Calculated properties

Q: What does LDA give for Pt$_{10}$Au$_{3}$Hg$_{2}$B$_{2}$ (platinum gold mercury boride) (P31m)?
A: The bulk modulus is 235 GPa.

Q: What does r2SCAN give for zircon-type thorium germanate?
A: The bulk modulus is 169 GPa.
In the lab, it shows a bulk modulus of 166 GPa (zircon, powder, 298 K, third-order Birch-Murnaghan fit, high-pressure XRD).

Task: estimate the r2SCAN result for Ba$_{2}$Zr$_{11}$ZnAl$_{2}$Bi$_{2}$ (I4/mmm).
Answer: bulk modulus 33 GPa

Task: estimate the r2SCAN result for MnCu$_{3}$P$_{2}$ (manganese copper phosphide) (R-3m).
Answer: bulk modulus 54 GPa

Task: estimate the r2SCAN result for LuFe$_{2}$SiC (Cmcm).
Answer: bulk modulus 149 GPa

Q: What does r2SCAN+D4 give for Sr$_{3}$VSe$_{5}$ (strontium vanadium selenide) (Pnma)?
A: The bulk modulus is 42 GPa.

Task: estimate the r2SCAN result for Ca$_{24}$Mg$_{7}$PtO$_{32}$ (calcium magnesium platinum oxide) (Fmmm).
Answer: bulk modulus 122 GPa

Task: estimate the r2SCAN result for LiZn$_{2}$VMoO$_{8}$ (R3).
Answer: bulk modulus 32 GPa

Q: What does PBEsol give for WNi$_{12}$Sn$_{2}$Te$_{2}$ (tungsten nickel tin telluride) (I4mm)?
A: The bulk modulus is 164 GPa.

Task: estimate the r2SCAN+rVV10 result for BeGaAsTe (R3m).
Answer: bulk modulus 67 GPa

Task: estimate the r2SCAN+rVV10 result for ThCo intermetallic (I4$_{1}$/amd).
Answer: bulk modulus 107 GPa

Task: estimate the r2SCAN result for TaMoC$_{2}$ (tantalum molybdenum carbide) (P6$_{3}$/mmc).
Answer: bulk modulus 342 GPa

Task: estimate the r2SCAN result for Sc$_{6}$As$_{5}$Se (P-6m2).
Answer: bulk modulus 90 GPa

Q: What does r2SCAN give for RaNiC$_{2}$ (radium nickel carbide) (P4/nmm)?
A: The bulk modulus is 59 GPa.

Task: estimate the r2SCAN+U result for Cu$_{3}$TiTa$_{3}$O$_{11}$ (copper titanium tantalum oxide) (R-3c).
Answer: bulk modulus 216 GPa

Q: What does r2SCAN give for Ca$_{2}$Ta$_{4}$C$_{5}$ (calcium tantalum carbide) (P-3m1)?
A: The bulk modulus is 146 GPa.